* Nb1 P3 Ta2 (space group C2, #5), Ti replacing Ta (TiTa) (site 1 of 2), 1 in 10: MACE-MPA-0 (machine-learned potential) ΔE_sub -0.53 eV
* Ni1 Ta6 Zn1 (space group Pm-3, #200), Cd replacing Zn (CdZn), 1 in 4: PBEsol ΔE_sub 0.86 eV
* TiVSi4 (space group P21/m), Cr substituting for V, 1 in 4: PBEsol (remark: doubtful: it includes the strain energy of another functional's geometry) ΔE_sub 0.90 eV
* D022 TiAl3 (space group I4/mmm, #139), Hf replacing Ti (HfTi), 1 in 9: PBEsol ΔE_sub 0.12 eV
* Mg5 O6 Zn1 (space group P2/m, #10), Cu replacing Zn (CuZn), 1 in 4: PBE ΔE_sub 2.12 eV
* layered hexagonal AlN (space group P63/mmc), S substituting for N, 1 in 24: SevenNet-l3i5 (machine-learned potential) ΔE_sub 3.86 eV
* C1 Hf3 N2 (space group P-3m1, #164), B replacing C (BC), 1 in 4: PET-MAD-S 1.6 (machine-learned potential) ΔE_sub 0.98 eV
* C2 Ge1 Si2 Sn1 (space group P3m1, #156), B replacing Ge (BGe), 1 in 4: PBEsol ΔE_sub -1.16 eV